* 4H-silicon carbide (P6₃mc), C interstitial, 4H polytype, charge -1, spin 1/2, about Cs symmetry, nucleus: Si with 4 C at 1.78 to 1.90 Å, 1.78 Å from the atom with the most spin, the lower in isotropic coupling's size of 2 such: DD-PBE0 on HSE06 geometries local spin population from Voronoi analysis 0.011 electrons
* diamond cubic silicon (Fd3̄m), vacancy–vacancy complex (V_Si–V_Si), charge -1, spin 1/2, about Cs symmetry, nucleus: Si with 3 Si at 2.37 to 2.44 Å, 4.36 Å from the atom with the most spin, mean of 2 alike: DD-PBE0 on HSE06 geometries (remark: the ground state is unsure; may not be the lowest state of this charge; may be spin-contaminated; not the lowest state that a search found) local spin population from Voronoi analysis 0.066 electrons
* quartz (silica) (P3₂21), P–Mg complex (P_Si–Mg_Si), charge 0, spin 1/2, about C1 symmetry, nucleus: P with 4 O at 1.48 to 1.55 Å, part of the defect, 4.16 Å from the atom with the most spin: PBEsol on HSE06 geometries (remark: HSE06, which gave the structure, may spread the hole too far) local spin population from Voronoi analysis 0.000 electrons
* A-lanthana, substitutional Al on the La site, charge -1, spin 1/2, about Cs symmetry, nucleus: La with 7 O at 2.34 to 2.88 Å, 3.74 Å from the atom with the most spin: hybrid DFT (HSE06) (remark: the cell is far too small for this state) local spin population from Voronoi analysis 0.106 electrons, s-orbital spin population in the atom's PAW sphere 0.001 electrons, spin-up minus spin-down p occupation in the atom's PAW sphere 0.004 electrons, d-orbital spin population in the atom's PAW sphere 0.045 electrons, f-orbital spin population in the atom's PAW sphere 0.009 electrons
* zinc-blende InP (F-43m), interstitial P, charge 0, spin 1/2, about Cs symmetry, nucleus: In with 4 P at 2.52 to 2.57 Å, 4.12 Å from the atom with the most spin: DD-PBE0 on HSE06 geometries local spin population from Voronoi analysis 0.006 electrons
* beta-silicon nitride (P6₃/m), vacancy–Ti complex (V_N–Ti_Si), charge -2, spin 1/2, on the N site with 3 Si at a mean 1.74 Å, about Cs symmetry, nucleus: Si with 4 N at 1.67 to 1.75 Å, 3.02 Å from the atom with the most spin: PBEsol on HSE06 geometries local spin population from Voronoi analysis 0.034 electrons
* wurtzite zinc oxide (P6₃mc), substitutional Pt on the Zn site, charge +1, spin 1/2, about Cs symmetry, nucleus: Pt with 5 O at 2.03 to 2.21 Å, part of the defect and with the most spin: PBEsol on HSE06 geometries local spin population from Voronoi analysis 0.457 electrons
* rutile tin dioxide (P4₂/mnm), vacancy–F complex (V_Sn–F_O), charge -2, spin 1/2, about C1 symmetry, nucleus: Sn with 6 O at 2.02 to 2.08 Å, 2.07 Å from the atom with the most spin: hybrid DFT (HSE06) local spin population from Voronoi analysis -0.007 electrons, s-orbital spin population in the atom's PAW sphere -0.006 electrons, spin-up minus spin-down p occupation in the atom's PAW sphere -0.008 electrons, f-orbital spin population in the atom's PAW sphere 0.003 electrons
* rutile titanium dioxide (P4₂/mnm), substitutional Cu on the Ti site, charge -1, spin 1, about D2h symmetry, nucleus: Ti with 6 O at 1.92 to 2.00 Å, 3.54 Å from the atom with the most spin, mean of 4 alike: PBEsol on HSE06 geometries local spin population from Voronoi analysis 0.012 electrons
* monoclinic hafnia (P2₁/c), vacancy–In complex (V_O–In_Hf), charge -2, spin 1/2, on the O site with 3 Hf at a mean 2.08 Å, about C1 symmetry, nucleus: Hf with 6 O at 2.10 to 2.24 Å, with the most spin: DD-PBE0 on HSE06 geometries local spin population from Voronoi analysis 0.370 electrons
* zinc-blende Si₀.₅Ge₀.₅, Si interstitial, an ordered alloy, charge -1, spin 1/2, about C1 symmetry, nucleus: Si with 1 Si at 2.35 Å and 3 Ge at 2.41 Å, 4.34 Å from the atom with the most spin: DD-PBE0 on HSE06 geometries (remark: the state is in doubt; probably depends on the cell's size) local spin population from Voronoi analysis 0.034 electrons
* cubic gallium phosphide, vacancy–vacancy complex (V_P–V_Ga), charge +2, spin 1, about Cs symmetry, nucleus: P with 4 Ga at 2.36 to 2.37 Å, 3.89 Å from the atom with the most spin, mean of 2 alike: PBEsol on HSE06 geometries local spin population from Voronoi analysis 0.039 electrons
* bixbyite yttria, O interstitial, charge -1, spin 1/2, about C1 symmetry, nucleus: Y with 7 O at 2.29 to 2.40 Å, 2.36 Å from the atom with the most spin: r2SCAN on HSE06 geometries (remark: this charge is never the stable one) local spin population from Voronoi analysis -0.004 electrons
* sinoite (disilicon dinitride oxide), H–N complex (Hᵢ–N_O), charge -1, spin 1/2, about Cs symmetry, nucleus: Si with 4 N at 1.70 to 1.82 Å, with the most spin, mean of 2 alike: DD-PBE0 on HSE06 geometries (remark: this charge is never the stable one) local spin population from Voronoi analysis 0.230 electrons
* IGZO (P2/m), vacancy–Si complex (V_In–Si_Ga), Ga and Zn ordered in rows, charge -1, spin 1/2, on the In site with 6 O at a mean 2.19 Å, about C1 symmetry, nucleus: Ga with 5 O at 1.87 to 2.15 Å, 4.79 Å from the atom with the most spin: DD-PBE0 on HSE06 geometries local spin population from Voronoi analysis 0.000 electrons
* theta-aluminum oxide, Al-site vacancy, charge -1, spin 1, on the Al site with 4 O at a mean 1.77 Å, about C2h symmetry, nucleus: Al with 4 O at 1.73 to 1.80 Å, 3.2 Å from the atom with the most spin, mean of 2 alike: hybrid DFT (HSE06) local spin population from Voronoi analysis -0.001 electrons
* C (Fd-3m), N on C's site, charge 0, spin 1/2, about C3v symmetry, nucleus: C with 3 C at 1.48 Å, with the most spin: r2SCAN on HSE06 geometries local spin population from Voronoi analysis 0.575 electrons
* ordered Hf₀.₅Zr₀.₅O₂ (Pc), H interstitial, polar orthorhombic phase, Hf and Zr in alternate (001) planes, charge 0, spin 1/2, about C1 symmetry, nucleus: Zr with 7 O at 2.10 to 2.29 Å and 1 H at 2.56 Å, with the most spin: PBEsol on HSE06 geometries (remark: this charge is never the stable one) local spin population from Voronoi analysis 0.275 electrons
* hafnium silicate (I4₁/amd), antisite Si on the Hf sublattice, charge +2, spin 1, about C1 symmetry, nucleus: Si with 4 O at 1.57 to 1.67 Å, 3.29 Å from the atom with the most spin: DD-PBE0 on HSE06 geometries (remark: a lower, rearranged state exists) local spin population from Voronoi analysis -0.014 electrons
* zinc-blende gallium arsenide (F4̄3m), As interstitial, charge 0, spin 1/2, about Cs symmetry, nucleus: Ga with 4 As at 2.35 to 2.50 Å, 2.35 Å from the atom with the most spin: DD-PBE0 on HSE06 geometries local spin population from Voronoi analysis 0.013 electrons